| crystal | space group | case | theory | remark | result |
|---|---|---|---|---|---|
| cubic ordered Ga0.875Al0.125As | No. 216 | Ru incorporated on the Al sublattice (Ru_Al), alloy with ordered site occupancies | DD-RSH-CAM | - | most positive stable charge 1 e; lowest stable charge state -2 e |
| orthorhombic Sb2Se3 | Pnma | interstitial B | DD-RSH-CAM | a lower state may be missing; this method missed its lab check | most positive stable charge 3 e; lowest stable charge state -1 e |
| cubic La2O3 | Ia-3 | Nb on La's site, on the 24d site with 6 O neighbours at a mean 2.45 Å | r²SCAN with HSE06 band edges | - | most positive stable charge 2 e |
| rhombohedral BaTiO3 | No. 160 | interstitial Cr (Cr_i) | DFT-HSE06 | a lower state may be missing; a charge may not be stable; the carriers may be the host's own; a further charge may be stable; this method missed its lab check | most positive stable charge 6 e |